Measurements on Nb2Cd2O7 (Fd-3m) find a density of 6.28 g/cm³ (cubic, 298 K). According to r2SCAN+rVV10, Nb2Cd2O7 (Fd-3m, No. 227) has a density of 6.24 g/cm³, an energy above competing phases of 12 meV/atom and a cohesive energy of 5.66 eV/atom.
At the r2SCAN level, a neutral O vacancy in Y2HfO5 (Cmcm) (O-rich) shows a defect formation energy of 6.9 eV.
According to r2SCAN, Ni2V4N (Fd-3m, No. 227) has an energy of formation of -0.6 eV/atom.
According to PBEsol, NbS (P-6m2, No. 187) has a shear modulus of 108 GPa and a Young's modulus of 275 GPa.
According to r2SCAN+rVV10, a (211) slab of SnHgLi2Te4 (I-42m, No. 121) has a surface energy of 0.4 J/m2.
At the r2SCAN level, a (101) slab of oP10-CrB4 shows an adsorption energy of whole N2 in r2SCAN of -0.47 eV.
At the r2SCAN+rVV10 level, Sn6CoSc2 (Cmmm, No. 65) shows an energy of formation of -0.3 eV/atom.
At the r2SCAN level, Ni3B2O6 (Pnnm, No. 58) shows a density of 4.91 g/cm³, an energy above competing phases of -9 meV/atom and a cohesive energy of 5.76 eV/atom.